MgCrRh2 [Fm-3m]
functional: r2SCAN meta-GGA
net magnetic moment μ: 0.00 μB/atom